Calculated properties

Crystal	Space group	Theory	Calculated smallest direct gap [eV]	Calculated E_gap with SO coupling [eV]	Calculated SOC-corrected minimum direct gap [eV]
CsAg2AuS2	C2/m, No. 12	HSE	2.99	2.49	2.87